We ran r²SCAN+rVV10 on HfO2:Y (Pca2₁, 6.25% cation-site substitution, 1.56% of O sites vacant for charge balance) ((111) film, 0% biaxial strain, Hf30Y2O63 SQS cell, homogeneous polarization switching with polar and spacer layers interchanged) (remark: not checked against measurements) and found that its ferroelectric switching energy barrier is 65.3 meV per formula unit, its end-point energy difference of the switching path (final minus initial) at fixed dopant arrangement is 16.4 meV per formula unit, its ½ΔP on switching, c-axis component is 49.2 μC cm⁻² and its spontaneous polarization in the film thickness direction is 28.6 μC cm⁻².

We ran PBEsol ΔSCF on r²SCAN+rVV10 geometries on a surface O atom (bonded to Si, and to V of the adsorbate; 0.3 Å below the adsorbate-free surface's top heavy atom) beside the adsorbed product of the step O-VO(OiPr)2* → O-VHO(OiPr)* + Me2C=O (earlier: VO(OiPr)3 binds at O-H and loses OiPr as iPrOH) on α-cristobalite SiO2(101) with 4.9 single silanols per nm² (coverage 0.61 per nm²) (remark: its lab check passed, but had no case like this; the product may have lower forms) and found that its O 1s binding energy (referenced to the vacuum level of the adsorbate-free surface, calibrated to one measured line) is 537.32 eV and its ΔEB(O 1s) relative to the substrate line is -0.62 eV.

We ran r2SCAN on an O atom (bonded to 2 In, 1 Ga and 1 Zn; 2.76 Å from the defect) at interstitial H (charge -1; as a hydroxyl; nearest metals Zn at 2.6 Å, Zn at 2.7 Å, In at 2.7 Å, Ga at 3.0 Å and Zn at 3.2 Å) in amorphous In-Ga-Zn oxide (In:Ga:Zn = 2:1:2) (remark: not checked against measurements; a learned potential made the glass; it may ionize in a larger cell; metals trap two of the electrons, and in HSE06 such forms are almost never as stable as charge +1; includes a lasting rearrangement of the glass; without the cell's charged background, about 0.2 eV higher per unit of positive charge; with the core hole its sign may differ) and found that its initial-state O 1s binding energy relative to the average for oxygen in the defect-free film is 0.51 eV and its initial-state O 1s core-level binding energy shift relative to the same atom in the defect-free structure is 0.03 eV.

When a Ga atom (bonded to 4 O; 2.50 Å from the defect) at interstitial H (charge -1; as H on metal; nearest metals Zn at 1.6 Å, Zn at 1.7 Å, Ga at 2.5 Å, Zn at 2.9 Å and Zn at 2.9 Å) in non-crystalline Ga-Zn oxide of metal composition Ga:Zn = 1:2 is calculated with r2SCAN (remark: such values missed their lab check; a learned potential made the glass; usually not the lowest form at this charge; includes a lasting rearrangement of the glass), the ⁷¹Ga quadrupolar coupling constant C_Q is 11.6 MHz and the EFG tensor asymmetry is 0.35.